reaction Ir(MeCp)(cod)* → Ir(cyclo[C(CH2)CHCHCHCH])(cod)* + H* on Ir(111) precovered with 3.7 NH per nm², 1.61 nm² cell, cod: 1,5-cyclooctadiene by optB88-vdW//rev-vdW-DF2 (remark: the same calculation in rev-vdW-DF2 missed its lab check on clean surfaces' barriers; the layer has a lower arrangement that the search missed; the search may have missed a lower arrangement of the layer; it binds differently on the clean surface) => difference in gas-referenced transition-state energy between the covered and clean surfaces (covered − clean) 0.69 eV